Simulation summary

At the HSE06 level, Mg3ZrCu4 (R-3m) shows a density of states within about 0.2 eV of the Fermi energy of 0.350 states/eV per atom.

At the PBEsol level, the point defect Ta_Zr in a sheet of ZrTiI₄ (1-in-6 replacement) shows a lattice parameter along the a axis of 3.678 angstrom, a unit cell dimension b of 6.625 angstrom, a vertical height h between the lowest and highest atoms of 4.219 angstrom, an avg. dopant–NN distance (8 neighbors) of 2.873 angstrom and a change in the in-plane area per atom of -0.663 %.